iridium (Ir) (Fm-3m, no. 225), free-standing (111) slab, 1.78 nm thick,, slab of 8 atomic layers, ordered N adlayer (7.8 atoms/nm²) on the top surface, 300 K, transport along [1-21]
functional: r2SCAN meta-GGA
remark: not checked against measurements; the adsorbed layer is unstable against desorbing as molecules
ballistic conductance per width (Fermi level shifted by -0.2 eV): 34.4 G₀/nm
ballistic conductance per width (Fermi level shifted by -0.1 eV): 34.6 G₀/nm
ballistic conductance per width (Fermi level shifted by +0.1 eV): 33.6 G₀/nm
ballistic conductance per width (Fermi level shifted by +0.2 eV): 34.4 G₀/nm

molybdenum (Mo) (Im-3m, no. 229), free-standing (100) slab, 1.73 nm thick,, 11-monolayer film, J ∥ [011], 300 K
functional: r2SCAN meta-GGA
remark: not checked against measurements
ballistic conductance per width: 19.3 G₀/nm
ballistic conductance per cross-sectional area: 0.861 ×10¹⁵ S/m²
ratio to the bulk's ballistic conductance per area: 0.748
ratio to the bulk's conductivity (at the same constant relaxation time): 0.409

copper (Cu) (Fm-3m, no. 225), free-standing (100) slab, 0.72 nm thick,, slab of 4 atomic layers, ordered O adlayer (7.8 atoms/nm²) on the top surface, 300 K, transport along [001]
functional: RPBE on rescaled r²SCAN geometries
remark: not checked against measurements
ballistic conductance per width: 6.60 G₀/nm
ballistic conductance per cross-sectional area: 0.696 ×10¹⁵ S/m²
ratio to the bulk's ballistic conductance per area: 0.663
ratio to the bulk's conductivity (at the same constant relaxation time): 0.545
ratio to the clean film's ballistic conductance (along the same crystal direction): 0.669

moly disilicide (MoSi2) (I4/mmm, no. 139), free-standing (101) slab, 0.59 nm thick,, 6 atomic layers thick, terminated on each side by Si 0.99 Å above the next Mo plane before relaxation, ordered top-side F adsorption at 7.4×10¹⁴ atoms/cm², [010] transport at 300 K
functional: RPBE on rescaled r²SCAN geometries
remark: not checked against measurements
ballistic conductance per width (Fermi level shifted by -0.2 eV): 3.17 G₀/nm
ballistic conductance per width (Fermi level shifted by -0.1 eV): 3.12 G₀/nm
ballistic conductance per width (Fermi level shifted by +0.1 eV): 3.21 G₀/nm
ballistic conductance per width (Fermi level shifted by +0.2 eV): 3.36 G₀/nm

Rh (Fm-3m), free-standing 0.67 nm thick (110) film, 5 atomic layers, with 9.8 Cl atoms/nm² adsorbed in an ordered layer on the top face, 300 K, current along [001]
functional: RPBE on rescaled r²SCAN geometries
remark: not checked against measurements; functionals differ widely on its moments; the adsorbed atoms are so close that they probably repel and overlap
ballistic conductance per width (Fermi level shifted by -0.2 eV): 11.5 G₀/nm
ballistic conductance per width (Fermi level shifted by -0.1 eV): 11.7 G₀/nm
ballistic conductance per width (Fermi level shifted by +0.1 eV): 11.8 G₀/nm
ballistic conductance per width (Fermi level shifted by +0.2 eV): 11.9 G₀/nm

RuAl (Pm-3m), free-standing 1.05 nm thick (110) film, 5 atomic layers, with 7.9 F atoms/nm² adsorbed in an ordered layer on the top face, 300 K, current along [1-10]
functional: r2SCAN meta-GGA
remark: not checked against measurements; magnetic here, unlike the bulk, perhaps spuriously; functionals differ widely on its moments
ballistic conductance per width (Fermi level shifted by -0.2 eV): 12.2 G₀/nm
ballistic conductance per width (Fermi level shifted by -0.1 eV): 10.9 G₀/nm
ballistic conductance per width (Fermi level shifted by +0.1 eV): 9.35 G₀/nm
ballistic conductance per width (Fermi level shifted by +0.2 eV): 7.90 G₀/nm

nickel monoaluminide (NiAl) (Pm-3m, no. 221), free-standing (110) slab, 1.21 nm thick,, slab of 6 atomic layers, ordered O adlayer (8.6 atoms/nm²) on the top surface, 300 K, transport along [001]
functional: r2SCAN meta-GGA
remark: not checked against measurements
ballistic conductance per width (Fermi level shifted by -0.2 eV): 12.3 G₀/nm
ballistic conductance per width (Fermi level shifted by -0.1 eV): 12.3 G₀/nm
ballistic conductance per width (Fermi level shifted by +0.1 eV): 11.9 G₀/nm
ballistic conductance per width (Fermi level shifted by +0.2 eV): 12.7 G₀/nm